First-principles data

ωB97M-V//ωB97X-D3(BJ) run on the gas-phase dissociation TaClBr⁺ → TaBr + Cl⁺ (remark: not checked against measurements; includes a large, rough spin-orbit shift; a ground state's spin is unsure) finished: 0 K dissociation energy = 10.29 eV
ωB97X-D3(BJ) run on gaseous Si(SiMe3)Cl2, name: dichloro(trimethylsilyl)silicon finished: internuclear separation R(Si–Si) = 2.345 Å, Si–Cl distance (center to ligand) = 2.070 Å, Cl-Si-Cl angle (at the central atom) = 107 degrees, Cl-Si-Si angle (at the central atom) = 108 degrees
r2SCAN run on one N atom replacing one O atom in amorphous In-Zn oxide (In:Zn atomic ratio 5:1), charge -1, as a nitride ion, with N bonded to In at 2.10 Å, In at 2.11 Å, In at 2.16 Å, In at 2.27 Å (remark: a learned potential made the glass) finished: highest harmonic LVM wavenumber of the defect in a rigid host = 631 cm-1, Bader charge on that N atom = -1.52 e
r²SCAN+rVV10 run on 4H-SiC(0001), with one OH on each top Si atom, reaction O-H* + Hf(NMe2)4 → O-Hf(NMe2)3* + HNMe2 (first ligand exchange), 0.98 nm² cell (remark: not checked against measurements; includes a rearrangement after desorption; on the hexagonally stacked one of this polytype's two terraces; other bonds change too) finished: energy needed to release the adsorbed product into the gas phase = -0.46 eV
r²SCAN + SOC + Boltzmann transport with a constant mean free path run on LiRhSn4 (I4/mcm), r2SCAN structure (remark: not checked against measurements) finished: transverse ordinary magnetoresistance Δρ/ρ0 (three-axis mean, B × mean free path = 100 T·nm) = 4.9 %, transverse ordinary magnetoresistance Δρ/ρ0 (three-axis mean, B × mean free path = 1000 T·nm) = 140 %, relative resistivity change from orbital motion in a longitudinal magnetic field, averaged over three axes at Bℓ = 100 T nm = 2.3 %, relative resistivity change from orbital motion in a longitudinal magnetic field, averaged over three axes at Bℓ = 1000 T nm = 30 %
r²SCAN+rVV10 run on bixbyite-type Y2O3(111) with 9.3 HF per nm² adsorbed on the clean surface, 1.94 nm² cell (remark: a rebuilt layer, which a real surface needn't reach) finished: ⟨q_Bader⟩ before modification, surface Y sites taking up 1 added F = 2.20 e, post-modification mean Bader charge of surface Y bound to 1 added F = 2.25 e, average backbond length to O before the modification for surface Y bound to 1 of the added F (intact backbonds only) = 2.287 Å, post-modification average Y–O back-bond distance (unbroken bonds) at surface Y sites with 1 added F = 2.317 Å
ωB97M-V//ωB97X-D3(BJ) run on the gas-phase dissociation Ir(acac)(chd)⁻ → Ir(chd) + acac⁻, acac: acetylacetonato, chd: 1,3-cyclohexadiene (remark: not checked against measurements) finished: 0 K dissociation energy = 2.60 eV
RPBE//rev-vdW-DF2 run on HCOOH adsorbed on CO-precovered Ru(0001) with 9.8 CO per nm², 1.02 nm² cell (remark: the same calculation in rev-vdW-DF2 missed its lab check on clean surfaces) finished: energy of adsorption (negative = exothermic) = -0.09 eV, adsorption energy penalty vs. the clean surface (positive = weaker binding) = 0.10 eV